Computed values

Within PBEsol, orthorhombic Cd3MgBa2Ge4 (C222, orthorhombic) is found to have an E_form of -0.43 eV atom⁻¹. TaW2Nb (C2/m) was studied in r2SCAN+rVV10+SOC, where its near-Fermi-level density of states (DOS, window half-width ≈ 0.2 eV) equals 0.746 states/eV per atom and its mean magnitude of the group velocity on the Fermi surface equals 6.015 10⁵ m/s. Y2CrN (R-3m) was studied in r2SCAN, where its E_form equals -0.67 eV atom⁻¹. rhombohedral K2B2ZrO6 (R-3m, rhombohedral) was studied in HSE06, where its E_form equals -2.76 eV atom⁻¹. Within HSE06, rhombohedral In5As4Sb (R3m, rhombohedral) (P = 0.5 GPa) is found to have a volume per atom of 29.5 A^3/atom. Within r2SCAN, Sc3MgGa2 (P4/mmm) is found to have a calculated VBM–CBM gap of 0.00 eV. Within PET-OMat-S (machine-learned potential), MgHg2ZnTe4 (P-4m2) is found to have a volume per atom of 34.3 A^3/atom. LaCuO3 (R-3c) was studied in vdW-DF, where its near-Fermi-level density of states (DOS, window half-width ≈ 0.2 eV) equals 0.315 states/eV per atom.